Calculated properties

We ran r2SCAN shifted to the HSE06 gap on Rb4CaU3O12 (Im-3m) and found that its E$_{onset}$ (direct absorption, α = 10/μm) is 4.28 eV, its direct absorption coefficient at 589 nm is 0.00 per μm and its ideal PCE at 0.5 μm absorber thickness (direct transitions only) is 0.0 %.
We ran r2SCAN+rVV10 shifted to the HSE06 gap on Tl$_{6}$MgCl$_{8}$ (Fm$\bar{3}$m) and found that its E$_{onset}$ (direct absorption, α = 10/μm) is 4.14 eV, its direct absorption coefficient at 589 nm is 0.00 per μm and its ideal PCE at 0.5 μm absorber thickness (direct transitions only) is 1.5 %.
When Rb2LiYAt6 (Fm-3m) is calculated with r2SCAN shifted to the HSE06 gap with spin–orbit coupling, the E$_{onset}$ (direct absorption, α = 10/μm) is 3.05 eV, the direct absorption coefficient at 589 nm is 0.00 per μm and the ideal PCE at 0.5 μm absorber thickness (direct transitions only) is 6.3 %.
When SrPbF$_{6}$ (Fm$\bar{3}$m) is calculated with r2SCAN shifted to the HSE06 gap, the E$_{onset}$ (direct absorption, α = 10/μm) is 6.64 eV, the direct absorption coefficient at 589 nm is 0.00 per μm and the ideal PCE at 0.5 μm absorber thickness (direct transitions only) is 0.0 %.
When NaTl$_{2}$GaF$_{6}$ (Fm$\bar{3}$m) is calculated with r2SCAN shifted to the HSE06 gap, the E$_{onset}$ (direct absorption, α = 10/μm) is 5.69 eV, the direct absorption coefficient at 589 nm is 0.00 per μm and the ideal PCE at 0.5 μm absorber thickness (direct transitions only) is 0.0 %.
When AlF$_{3}$ (Im$\bar{3}$) is calculated with r2SCAN shifted to the HSE06 gap, the E$_{onset}$ (direct absorption, α = 10/μm) is 11.31 eV, the direct absorption coefficient at 589 nm is 0.00 per μm and the ideal PCE at 0.5 μm absorber thickness (direct transitions only) is 0.0 %.
When cubic ZrV$_{2}$O$_{7}$ (Pa$\bar{3}$) is calculated with r2SCAN shifted to the HSE06 gap, the E$_{onset}$ (direct absorption, α = 10/μm) is 4.40 eV, the direct absorption coefficient at 589 nm is 0.00 per μm and the ideal PCE at 0.5 μm absorber thickness (direct transitions only) is 0.0 %.
We ran r2SCAN shifted to the HSE06 gap on CaPbF6 (Fm-3m) and found that its E$_{onset}$ (direct absorption, α = 10/μm) is 6.58 eV, its direct absorption coefficient at 589 nm is 0.00 per μm and its ideal PCE at 0.5 μm absorber thickness (direct transitions only) is 0.0 %.
When Au(O$_{2}$)F$_{4}$ (P$\bar{1}$) is calculated with r2SCAN+rVV10 shifted to the HSE06 gap, the E$_{onset}$ (direct absorption, α = 10/μm) is 1.42 eV and the ideal PCE at 0.5 μm absorber thickness (direct transitions only) is 30.1 %.
When double perovskite Cs$_{2}$KAgF$_{6}$ is calculated with r2SCAN shifted to the HSE06 gap, the E$_{onset}$ (direct absorption, α = 10/μm) is 3.12 eV, the direct absorption coefficient at 589 nm is 0.00 per μm and the ideal PCE at 0.5 μm absorber thickness (direct transitions only) is 1.1 %.
We ran r2SCAN shifted to the HSE06 gap on LiAc2TcO6 (P21/c) and found that its E$_{onset}$ (direct absorption, α = 10/μm) is 1.71 eV and its ideal PCE at 0.5 μm absorber thickness (direct transitions only) is 20.9 %.
When Fr$_{2}$CoF$_{6}$ (Fm$\bar{3}$m) is calculated with r2SCAN+U shifted to the HSE06 gap, the E$_{onset}$ (direct absorption, α = 10/μm) is 4.74 eV, the direct absorption coefficient at 589 nm is 0.00 per μm and the ideal PCE at 0.5 μm absorber thickness (direct transitions only) is 0.0 %.
We ran r2SCAN+U shifted to the HSE06 gap on SrCrF6 (Fm-3m) and found that its E$_{onset}$ (direct absorption, α = 10/μm) is 5.44 eV, its direct absorption coefficient at 589 nm is 0.00 per μm and its ideal PCE at 0.5 μm absorber thickness (direct transitions only) is 0.6 %.
We ran r2SCAN shifted to the HSE06 gap on HfV2O7 (Pa-3) and found that its E$_{onset}$ (direct absorption, α = 10/μm) is 4.48 eV, its direct absorption coefficient at 589 nm is 0.00 per μm and its ideal PCE at 0.5 μm absorber thickness (direct transitions only) is 0.0 %.
We ran r2SCAN shifted to the HSE06 gap on Cs2AgBiF6 (Fm-3m) and found that its E$_{onset}$ (direct absorption, α = 10/μm) is 5.17 eV, its direct absorption coefficient at 589 nm is 0.00 per μm and its ideal PCE at 0.5 μm absorber thickness (direct transitions only) is 0.0 %.
When Ba2MgMoO6 (Fm-3m) is calculated with r2SCAN shifted to the HSE06 gap, the E$_{onset}$ (direct absorption, α = 10/μm) is 4.10 eV, the direct absorption coefficient at 589 nm is 0.00 per μm and the ideal PCE at 0.5 μm absorber thickness (direct transitions only) is 0.5 %.
When Mg2OsH6 (Fm-3m) is calculated with r2SCAN shifted to the HSE06 gap, the E$_{onset}$ (direct absorption, α = 10/μm) is 5.54 eV, the direct absorption coefficient at 589 nm is 0.00 per μm and the ideal PCE at 0.5 μm absorber thickness (direct transitions only) is 0.0 %.
We ran r2SCAN+U shifted to the HSE06 gap on Cs$_{2}$LiMoF$_{6}$ (Fm$\bar{3}$m) and found that its E$_{onset}$ (direct absorption, α = 10/μm) is 7.54 eV, its direct absorption coefficient at 589 nm is 0.00 per μm and its ideal PCE at 0.5 μm absorber thickness (direct transitions only) is 0.0 %.
We ran r2SCAN shifted to the HSE06 gap on K$_{2}$PbUO$_{6}$ (Fm$\bar{3}$m) and found that its E$_{onset}$ (direct absorption, α = 10/μm) is 3.47 eV, its direct absorption coefficient at 589 nm is 0.00 per μm and its ideal PCE at 0.5 μm absorber thickness (direct transitions only) is 2.9 %.
When CsYbBr$_{3}$ (Pm$\bar{3}$m) is calculated with r2SCAN+rVV10 shifted to the HSE06 gap, the E$_{onset}$ (direct absorption, α = 10/μm) is 3.60 eV, the direct absorption coefficient at 589 nm is 0.00 per μm and the ideal PCE at 0.5 μm absorber thickness (direct transitions only) is 2.7 %.
We ran r2SCAN shifted to the HSE06 gap on cubic spinel Ge$_{3}$N$_{4}$ and found that its E$_{onset}$ (direct absorption, α = 10/μm) is 4.85 eV, its direct absorption coefficient at 589 nm is 0.00 per μm and its ideal PCE at 0.5 μm absorber thickness (direct transitions only) is 0.2 %.
We ran r2SCAN shifted to the HSE06 gap on K$_{4}$MgNp$_{3}$O$_{12}$ (Im$\bar{3}$m) and found that its E$_{onset}$ (direct absorption, α = 10/μm) is 4.54 eV, its direct absorption coefficient at 589 nm is 0.00 per μm and its ideal PCE at 0.5 μm absorber thickness (direct transitions only) is 0.0 %.
When Rb$_{2}$LaNpO$_{6}$ (Fm$\bar{3}$m) is calculated with r2SCAN shifted to the HSE06 gap, the E$_{onset}$ (direct absorption, α = 10/μm) is 4.29 eV, the direct absorption coefficient at 589 nm is 0.00 per μm and the ideal PCE at 0.5 μm absorber thickness (direct transitions only) is 0.2 %.
When Y$_{3}$Sb$_{5}$O$_{12}$ (I$\bar{4}$3m) is calculated with r2SCAN shifted to the HSE06 gap, the E$_{onset}$ (direct absorption, α = 10/μm) is 4.27 eV, the direct absorption coefficient at 589 nm is 0.00 per μm and the ideal PCE at 0.5 μm absorber thickness (direct transitions only) is 0.0 %.